DFT results

Task: estimate the r²SCAN shifted to the HSE06 gap result for KCrSeS (R3m, rhombohedral).
Answer: computed onset above band gap 0.53 eV, onset of direct absorption at 10 per μm 2.68 eV, direct absorption at 589 nm 0.00 per μm and efficiency of an ideal solar cell 0.5 μm thick by direct absorption 9.3 %

Task: estimate the r²SCAN+U shifted to the HSE06 gap result for CoPO4 (Cmcm).
Answer: computed onset above band gap 0.05 eV, onset of direct absorption at 10 per μm 2.91 eV, direct absorption at 589 nm 0.00 per μm and efficiency of an ideal solar cell 0.5 μm thick by direct absorption 7.3 %

Task: estimate the r²SCAN+rVV10 shifted to the HSE06 gap result for C18H6F10 (P-1, triclinic).
Answer: computed onset above band gap 0.01 eV, onset of direct absorption at 10 per μm 2.35 eV, direct absorption at 589 nm 0.00 per μm and efficiency of an ideal solar cell 0.5 μm thick by direct absorption 15.1 %

Q: What does r²SCAN shifted to the HSE06 gap give for Ag3CuS2 (I4_1/a, tetragonal)?
A: The computed onset above band gap is 0.18 eV, the onset of direct absorption at 10 per μm is 2.63 eV, the direct absorption at 589 nm is 0.74 per μm and the efficiency of an ideal solar cell 0.5 μm thick by direct absorption is 18.2 %.

Task: estimate the r²SCAN+U shifted to the HSE06 gap result for Mn2VO3(PO4) (Cm).
Answer: computed onset above band gap 0.01 eV, onset of direct absorption at 10 per μm 2.76 eV, direct absorption at 589 nm 0.00 per μm and efficiency of an ideal solar cell 0.5 μm thick by direct absorption 10.5 %

Q: What does r²SCAN+rVV10 shifted to the HSE06 gap give for MgZn4Te5 (P3m1, trigonal)?
A: The computed onset above band gap is 0.14 eV, the onset of direct absorption at 10 per μm is 3.37 eV, the direct absorption at 589 nm is 0.00 per μm and the efficiency of an ideal solar cell 0.5 μm thick by direct absorption is 13.7 %.

Q: What does r²SCAN+rVV10 shifted to the HSE06 gap give for Mo3Te2Se4 (P3m1, trigonal)?
A: The computed onset above band gap is 0.63 eV, the onset of direct absorption at 10 per μm is 1.69 eV, the direct absorption at 589 nm is 25 per μm and the efficiency of an ideal solar cell 0.5 μm thick by direct absorption is 15.9 %.

Task: estimate the r²SCAN+rVV10 shifted to the HSE06 gap result for MoO2ICl (Cc).
Answer: computed onset above band gap 0.02 eV and onset of direct absorption at 10 per μm 1.26 eV